{"formula": "Ca2GePd6", "sg": "P-3m1", "xc": "r²SCAN", "plasma energy ħω_p [eV]": 4.52, "RMS Fermi velocity [×10⁵ m/s]": 6.85, "ρ_0 × λ [×10⁻¹⁶ Ω m²]": 17.2, "ω_p,min [eV]": 3.64, "maximum Drude plasma frequency [eV]": 5.91, "product of resistivity and electron mean free path along the most favourable axis [×10⁻¹⁶ Ω m²]": 10.9}
{"formula": "LaPt2Y3", "sg": "Pmc21", "xc": "r²SCAN", "plasma energy ħω_p [eV]": 2.11, "RMS Fermi velocity [×10⁵ m/s]": 2.26, "ρ_0 × λ [×10⁻¹⁶ Ω m²]": 27.3, "ω_p,min [eV]": 1.62, "maximum Drude plasma frequency [eV]": 2.54, "product of resistivity and electron mean free path along the most favourable axis [×10⁻¹⁶ Ω m²]": 20.1}
{"formula": "Ca2Ge3Ni2", "sg": "Cmcm", "xc": "r²SCAN", "plasma energy ħω_p [eV]": 2.71, "RMS Fermi velocity [×10⁵ m/s]": 3.32, "ρ_0 × λ [×10⁻¹⁶ Ω m²]": 24.1, "ω_p,min [eV]": 2.00, "maximum Drude plasma frequency [eV]": 3.26, "product of resistivity and electron mean free path along the most favourable axis [×10⁻¹⁶ Ω m²]": 18.3}
{"formula": "Al2Cu3Sr", "sg": "Cmcm", "xc": "r²SCAN", "plasma energy ħω_p [eV]": 3.77, "RMS Fermi velocity [×10⁵ m/s]": 4.85, "ρ_0 × λ [×10⁻¹⁶ Ω m²]": 18.5, "ω_p,min [eV]": 3.42, "maximum Drude plasma frequency [eV]": 4.05, "product of resistivity and electron mean free path along the most favourable axis [×10⁻¹⁶ Ω m²]": 16.2}